Calculated properties

Task: estimate the LDA result for a neutral oxygen-site vacancy (next to 2 Mg and 2 Pt) in PtMg2O4 in No. 74 (supercell of 28 atoms).
Answer: mean outward NN displacement Δr around the defect -0.007 angstrom and max. displacement of host atoms 0.100 angstrom

Task: estimate the PBEsol result for a neutral tellurium-site vacancy (next to 4 Cd) in MnCd4Te5 in No. 82 (supercell of 30 atoms).
Answer: mean outward NN displacement Δr around the defect -0.408 angstrom and max. displacement of host atoms 0.853 angstrom

Q: What does PBEsol give for a neutral H vacancy in NaOH in Pbcm (24-atom cell)?
A: The mean outward NN displacement Δr around the defect is 0.145 angstrom and the max. displacement of host atoms is 0.209 angstrom.

Q: What does LDA give for a neutral gallium-on-indium antisite defect (site 2 of 2) in AlGaInAs3 in No. 25 (supercell of 24 atoms)?
A: The mean outward NN displacement Δr around the defect is -0.123 angstrom and the max. displacement of host atoms is 0.129 angstrom.

Task: estimate the PBE result for a neutral Hf vacancy in KLiHfN2 in Pmm2 (30-atom cell).
Answer: mean outward NN displacement Δr around the defect 0.398 angstrom and max. displacement of host atoms 0.849 angstrom

Q: What does PBEsol give for a neutral boron-site vacancy in yttrium hexaboride (YB6) in No. 221 (supercell of 28 atoms)?
A: The mean outward NN displacement Δr around the defect is -0.082 angstrom and the max. displacement of host atoms is 0.108 angstrom.

Q: What does PBEsol give for a neutral Zn vacancy in InGaZnO4 in R3m (28-atom cell)?
A: The mean outward NN displacement Δr around the defect is 0.154 angstrom and the max. displacement of host atoms is 0.181 angstrom.

Q: What does PBE give for a neutral aluminum-site vacancy in Al3FeLu2 in No. 166 (supercell of 24 atoms)?
A: The mean outward NN displacement Δr around the defect is 0.002 angstrom and the max. displacement of host atoms is 0.131 angstrom.

Q: What does PBEsol give for a neutral magnesium-site vacancy (site 3 of 3) in ZnMgO2 in No. 156 (supercell of 36 atoms)?
A: The mean outward NN displacement Δr around the defect is 0.240 angstrom and the max. displacement of host atoms is 0.304 angstrom.

Q: What does PBE give for a neutral hafnium-site vacancy in Hf2CuSb3 in No. 115 (supercell of 24 atoms)?
A: The mean outward NN displacement Δr around the defect is -0.018 angstrom and the max. displacement of host atoms is 0.234 angstrom.

Task: estimate the PBEsol result for a neutral zirconium-site vacancy in zirconium silicon sulfide (ZrSiS) in No. 67 (biaxial ε∥ = +1.6% on (110), 24 atoms/cell).
Answer: mean outward NN displacement Δr around the defect 0.004 angstrom and max. displacement of host atoms 0.122 angstrom

Task: estimate the LDA result for a neutral nitrogen-site vacancy (next to 2 Ti and 4 Zr) in TiZrN2 in No. 123 (supercell of 32 atoms).
Answer: mean outward NN displacement Δr around the defect 0.055 angstrom and max. displacement of host atoms 0.116 angstrom

Q: What does PBE give for a neutral S vacancy (site 3 of 3) in Zn2SSe in P3m1 (36-atom cell)?
A: The mean outward NN displacement Δr around the defect is -0.057 angstrom and the max. displacement of host atoms is 0.782 angstrom.

Task: estimate the PBE result for a neutral Zn vacancy (site 1 of 2) in Zn2GeSiN4 in Pc (32-atom cell).
Answer: mean outward NN displacement Δr around the defect 0.162 angstrom and max. displacement of host atoms 0.189 angstrom

Q: What does LDA give for a neutral C vacancy in Ti3CN2 in P21/m (24-atom cell)?
A: The mean outward NN displacement Δr around the defect is 0.074 angstrom and the max. displacement of host atoms is 0.082 angstrom.

Task: estimate the r²SCAN result for a neutral calcium-site vacancy in calcium diazenide (CaN2) in No. 139 (supercell of 24 atoms).
Answer: mean outward NN displacement Δr around the defect 0.038 angstrom and max. displacement of host atoms 0.051 angstrom

Q: What does PBEsol give for a neutral Mg vacancy in Cd2MgS3 in P3m1 (24-atom cell)?
A: The mean outward NN displacement Δr around the defect is 0.014 angstrom and the max. displacement of host atoms is 0.168 angstrom.

Task: estimate the r²SCAN result for a neutral Si-on-Be antisite in chalcopyrite BeSiAs2 in I-42d (32-atom cell).
Answer: mean outward NN displacement Δr around the defect 0.110 angstrom and max. displacement of host atoms 0.113 angstrom

Task: estimate the r²SCAN result for a neutral cadmium-on-magnesium antisite defect in Sn2CdMgO6 in No. 146 (supercell of 40 atoms).
Answer: mean outward NN displacement Δr around the defect 0.108 angstrom and max. displacement of host atoms 0.163 angstrom

Task: estimate the PBE result for a neutral oxygen-site vacancy (site 2 of 3) in Sn3GeO8 in No. 71 (supercell of 24 atoms).
Answer: mean outward NN displacement Δr around the defect -0.013 angstrom and max. displacement of host atoms 0.193 angstrom

Q: What does PBE+D3(BJ) give for a neutral tellurium-site vacancy (site 2 of 4) in Sb2SeTe2 in No. 1 (supercell of 30 atoms)?
A: The mean outward NN displacement Δr around the defect is -0.198 angstrom and the max. displacement of host atoms is 0.600 angstrom.

Task: estimate the PBEsol result for a neutral Li vacancy in LiZn in P4/mmm (32-atom cell).
Answer: mean outward NN displacement Δr around the defect -0.218 angstrom and max. displacement of host atoms 0.218 angstrom

Q: What does PBEsol give for a neutral lithium-site vacancy in lithium iron arsenide (LiFeAs) in No. 129 (supercell of 24 atoms) (remark: doubtful)?
A: The mean outward NN displacement Δr around the defect is -0.020 angstrom and the max. displacement of host atoms is 0.057 angstrom.

Task: estimate the PBEsol result for a neutral oxygen-site vacancy (4-fold site) in Pb2Ir2O7 in No. 227 (supercell of 44 atoms).
Answer: mean outward NN displacement Δr around the defect -0.086 angstrom and max. displacement of host atoms 0.210 angstrom

Task: estimate the PBE result for a neutral germanium-site vacancy in GeSi3 in No. 156 (biaxial ε∥ = -1.5% on (0001), 36 atoms/cell).
Answer: mean outward NN displacement Δr around the defect -0.350 angstrom and max. displacement of host atoms 0.434 angstrom

Q: What does PBEsol give for a neutral arsenic-site vacancy (site 5 of 6) in Al3Ga2InAs6 in No. 6 (supercell of 24 atoms)?
A: The mean outward NN displacement Δr around the defect is -0.213 angstrom and the max. displacement of host atoms is 0.523 angstrom.

Task: estimate the PBE result for a neutral Fe-on-Ni antisite in NiFe in R-3m (32-atom cell).
Answer: mean outward NN displacement Δr around the defect 0.011 angstrom and max. displacement of host atoms 0.024 angstrom

Task: estimate the PBEsol result for a neutral aluminum-site vacancy in Al2Zr4CO in No. 164 (supercell of 32 atoms).
Answer: mean outward NN displacement Δr around the defect -0.006 angstrom and max. displacement of host atoms 0.100 angstrom

Task: estimate the PBE result for a neutral tellurium-site vacancy in pyrite copper ditelluride (supercell of 24 atoms).
Answer: mean outward NN displacement Δr around the defect 0.160 angstrom and max. displacement of host atoms 0.182 angstrom

Q: What does PBE give for a neutral silicon-site vacancy (next to 1 Ge and 3 Si) in SiGe in No. 187 (supercell of 32 atoms)?
A: The mean outward NN displacement Δr around the defect is 0.402 angstrom and the max. displacement of host atoms is 0.719 angstrom.

Task: estimate the PBE result for a neutral iridium-site vacancy in Mn2IrFe in No. 225 (supercell of 32 atoms).
Answer: mean outward NN displacement Δr around the defect -0.149 angstrom and max. displacement of host atoms 0.149 angstrom

Q: What does PBEsol give for a neutral germanium-site vacancy (site 2 of 2) in SiGe2N4 in No. 11 (supercell of 28 atoms)?
A: The mean outward NN displacement Δr around the defect is 0.023 angstrom and the max. displacement of host atoms is 0.198 angstrom.